{"compound": "TiN(111) with a monolayer of O occupying the next N sites and an H:O ratio of 1:3 in that layer, versus amorphous SiO₂ with 4.1 OH per nm²", "system": "initial uptake of HfCl4 after the inhibitor butylphosphonic acid (100 Pa; a layer with a one-molecule gap in each cell wherever it stays), precursor pressure of 10 Pa", "method": "transition-state theory on r2SCAN+rVV10 (no better than guessing on published processes)", "remark": "this method missed its lab check on sticking probabilities; first steps on ideal surfaces, not a film's selectivity; one patch of a glass that a learned potential made; the slab has a lower form; this approach missed its lab check on selectivity; uptake on SiO2 may be too high; uptake on oxidised TiN is rough", "log10 of the uptake rate on oxidised TiN over that on SiO₂ at 150 °C": 0.0, "log10 of the uptake rate on oxidised TiN over that on SiO₂ at 250 °C": 0.0, "log10 of the uptake rate on oxidised TiN over that on SiO₂ at 350 °C": 0.0}